Computed values

When RuTi₃ [Cmcm, #63] is calculated with DFT-HSE06 (remark: doubtful: it includes the strain energy of another functional's geometry), the energy relative to the Immm phase is 49.91 meV/atom.